With PBEsol, we obtain for the band of the O-H stretch of hydrogen-bonded OH bonded to Si (one mode per cell) at the reacting site before the step O-HfCl3* + H2Se → O-HfCl2(SeH)* + HCl (earlier: HfCl4 binds at O-H and loses Cl as HCl) on (101) surface of α-cristobalite SiO2 with 4.9 Q³ silanols/nm² (1.6 nm² cell) (remark: not checked against measurements) an IR intensity per cell from the dynamic dipole normal to the surface of 140 km/mol.
With rev-vdW-DF2, we obtain for the band of the bend of CH bonded to two C (the 9th highest in wavenumber of 9 such; one mode per cell) at the reacting site after the step Si-H* + SiPh(OMe)3 → Si-SiPh(OMe)2* + MeOH on dimerized Si(100) slab (2×1 reconstruction, one terminal H per dimer atom) (1.2 nm² cell) (remark: not checked against measurements; the product may have lower forms) an IR intensity per cell from the dynamic dipole normal to the surface of 22 km/mol.
With r²SCAN+rVV10, we obtain for the band of the antisymmetric C-H stretch of CH3 bonded to C (2 modes per cell) at the reacting site after the step Ru(EtCp)2 → C14H17Ru* + H* (Ru(EtCp)2 dissociates at a C-H bond of an ethyl's CH3) on clean Ir(111) (1.0 nm² cell) (remark: not checked against measurements; the product may have lower forms) an IR intensity per cell from the dynamic dipole normal to the surface of 6.3 km/mol.
With rev-vdW-DF2, we obtain for the band of the antisymmetric Hf-O stretch of OH bonded to two Hf (the higher in wavenumber of 2 such; one mode per cell) at the reacting site after the step O-HfCl3* + H2O → O-HfCl2(OH)* + HCl (earlier: HfCl4 binds at O-H and loses Cl as HCl) on a-HfO2 with 6.7 surface OH sites per nm² (1.2 nm² cell) (remark: not checked against measurements; one small patch, and a learned potential made the glass; the product may have lower forms; less sure, as it couples to atoms that were held) an IR intensity per cell from the dynamic dipole normal to the surface of 14 km/mol.
Calculations on the band of the antisymmetric Ga-N stretch of N bonded to three Ga and Si (the higher in wavenumber of 2 such; one mode per cell) at the reacting site after the step SiMe3(NMe2) → SiMe3* + NMe2* on bare GaN(10-10) surface (1.0 nm² cell) with PBEsol (remark: not checked against measurements; the product may have lower forms) yield an IR intensity per cell from the dynamic dipole normal to the surface of 0.0 km/mol.
With PBEsol, we obtain for the band of the O-H stretch of hydrogen-bonded OH bonded to two Al and Ti (the higher in wavenumber of 2 such; one mode per cell) at the reacting site after the step O-SiMe3* + TiCl4 → O-TiCl3* + SiMe3Cl (earlier: SiMe3(NMe2) binds at O-H and loses NMe2 as HNMe2) on (0001)-oriented α-Al2O3 with a hydroxylated surface (15.3 bridging OH sites/nm²) (1.4 nm² cell) (remark: not checked against measurements; the product may have lower forms) an IR intensity per cell from the dynamic dipole normal to the surface of 4.0 km/mol.
Calculations on the band of the skeletal bend at CH bonded to two C (the 2nd highest in wavenumber of 3 such; one mode per cell) at the reacting site after the step N-H* + SiPh(OMe)3 → N-SiPh(OMe)2* + MeOH on β-Si3N4(0001) with 6.0 NH2/nm² and 6.0 NH/nm² (1.5 nm² cell) with r²SCAN+rVV10 (remark: not checked against measurements; the product may have lower forms) yield an IR intensity per cell from the dynamic dipole normal to the surface of 0.1 km/mol.
With rev-vdW-DF2, we obtain for the band of the twist of NH2 bonded to Mo and N (mixed with the rock of NH2 bonded to Mo and N; one mode per cell) at the reacting site after the step N2H4 → NHNH2* + H* (N2H4 dissociates at a bond to H) on clean Mo(110) (1.1 nm² cell) (remark: not checked against measurements; the product may have lower forms) an IR intensity per cell from the dynamic dipole normal to the surface of 0.0 km/mol.
Calculations on the band of the bend of OH bonded to Si (one mode per cell) at the reacting site after the step O-Si(SiCl3)Cl2* + H2O → O-Si(SiCl3)Cl(OH)* + HCl (earlier: Si2Cl6 binds at O-H and loses Cl as HCl; SiCl3 = trichlorosilyl) on a-InGaZnO4 with 6.9 surface OH sites per nm² (1.2 nm² cell) with rev-vdW-DF2 (remark: not checked against measurements; one small patch, and a learned potential made the glass; the product may have lower forms) yield an IR intensity per cell from the dynamic dipole normal to the surface of 36 km/mol.
With rev-vdW-DF2, we obtain for the band of the symmetric N-C stretch of CH3 bonded to N (one mode per cell) at the reacting site after the step SiMe3(NMe2) → SiMe3* + NMe2* on clean Cu(110) (1.1 nm² cell) (remark: not checked against measurements; the product may have lower forms) an IR intensity per cell from the dynamic dipole normal to the surface of 12 km/mol.
With PBEsol, we obtain for the band of the symmetric N-C stretch of CH3 bonded to N (one mode per cell) at the reacting site after the step SiMe3* → SiMe2* + Me* (earlier: SiMe3(NMe2) dissociates at its bond to NMe2) on bare Ru(0001) (1.0 nm² cell) (remark: not checked against measurements; the product may have lower forms) an IR intensity per cell from the dynamic dipole normal to the surface of 3.3 km/mol.
Calculations on the band of the Ge-O stretch of O bonded to Ge and Mo (mixed with the Mo-O stretch of O bonded to Ge and Mo; one mode per cell) at the reacting site after the step O-H* + MoO2Cl2 → O-MoO2Cl* + HCl on dimerized Ge(100)-(2×1) slab with one Ge–OH and one Ge–H bond per dimer (all Ge–OH on the same side of the row) (1.3 nm² cell) with rev-vdW-DF2 (remark: not checked against measurements; the product may have lower forms) yield an IR intensity per cell from the dynamic dipole normal to the surface of 0.9 km/mol.